Computed values

At the r2SCAN level, Ca2Hg in Pnma shows a ratio of absorption cross-section to particle volume for a small sphere suspended in water at wavelengths of 400 to 700 nm of 48 μm²/μm³ and a ratio of absorption cross-section to particle volume for a small sphere suspended in water at wavelengths of 700 to 1350 nm of 6.0 μm²/μm³. According to r2SCAN, Ag2InF6 in P42/mnm has a density ρ of 5.42 g/cc.